Q: What does PBEsol give for ordered Ba0.5Sr0.5SnH6 (#166)?
A: The E_f is -0.06 eV/atom.